Calculated properties

According to HSE06, MgCuZn₃O₅ in Imm2 has a magnetic moment of 0.1 μB per atom. At the PBEsol+SOC level, MnGa in Cmcm shows a magnetic moment of 1.4 μB per atom. According to PBEsol, PtNi₅ in P-6m2 ((0001)-plane biaxial strain: +1.5%) has a magnetic moment of 0.6 μB per atom. According to r2SCAN+rVV10, MnCo₂Al in Fm-3m has a magnetic moment of 1.0 μB per atom. Experiment gives it a saturation moment per atom of 1.01 μB (bulk). At the HSE06 level, MgVCl₆ in R-3 (lattice fixed to that of MgCrCl₆) shows a magnetic moment of 0.1 μB per atom. According to PBEsol, Mn₃Pt₂ in P4/mmm (uniaxial strain ∥ [100]: -1%) (remark: not the ground state; doubtful) has a magnetic moment of 1.8 μB per atom. At the PBEsol level, Ru₂Co₃Ag in P4/mmm (remark: doubtful) shows a magnetic moment of 0.1 μB per atom. According to PBEsol, YCo in Cmcm (lattice fixed to that of YGe) has a magnetic moment of 0.2 μB per atom. Measurements on YCo (amorphous) find a saturation moment per atom of 0.3 μB (film, 4.2 K).